Calculated properties

Formula & Symmetry & Theory & Remark & Result \\
\hline
BaAg2GaSn & P4/nmm & r2SCAN meta-GGA & - & barium electric field gradient (Vzz) 0.00 ×10²¹ V/m²; gallium electric field gradient (Vzz) -2.28 ×10²¹ V/m²; Ga quadrupolar asymmetry parameter ηQ 0.00; size of the Ga NMR quadrupolar coupling CQ 9.41 MHz; highest pure quadrupole resonance frequency of gallium 4.71 MHz; tin electric field gradient (Vzz) -18.7 ×10²¹ V/m² \\
Ga₃Mo₄Ti₂C₃ & C2/c, No. 15 & r2SCAN meta-GGA & - & titanium electric field gradient (Vzz) -0.75 ×10²¹ V/m²; Ti quadrupolar asymmetry parameter ηQ 0.63; size of the Ti NMR quadrupolar coupling CQ 4.46 MHz; highest pure quadrupole resonance frequency of titanium 0.917 MHz \\
Zn₄P₆N₁₂S & I4̄3m, No. 217 & r2SCAN meta-GGA & - & mean atomic volume 11.9 A^3/atom \\
SrYbZn2O2S2 & P3m1 & r2SCAN meta-GGA & - & average Bader volume of Sr 17.7 Å3; average Bader volume of Yb 15.9 Å3; average Bader volume of Zn 12.7 Å3; average Bader volume of O 16.4 Å3; average Bader volume of S 26.6 Å3 \\
Co3Nb(PO4)4 & Pm & r2SCAN+U & - & Co 3d PDOS per atom integrated over occupied states 7.0; band center ε_3d − E_VBM of occupied Co states -3.65 eV; Nb 4d PDOS per atom integrated over occupied states 2.5; band center ε_4d − E_VBM of occupied Nb states -6.09 eV; P 3p PDOS per atom integrated over occupied states 1.0; band center ε_3p − E_VBM of occupied P states -6.24 eV \\
Au₅MgCa₄ & P4/mmm, No. 123 & r2SCAN meta-GGA & metallic, and in good metals electrons carry most of the heat & ratio of bulk modulus to shear modulus 2.74; compressional wave velocity 3.22 km s⁻¹; transverse acoustic velocity 1.59 km s⁻¹; average sound velocity 1.79 km s⁻¹; Debye characteristic temperature 189 K; minimum lattice thermal conductivity 0.45 W/mK \\
PuLa₂Cs₃Se₆ & C2/m, No. 12 & r2SCAN+rVV10 & - & μ0M 0.14 T \\
Cu₅Rh & C2/m, No. 12 & r2SCAN meta-GGA & - & ε″ (interband, 3 eV) 11; ε″ (interband, 5 eV) 5.7 \\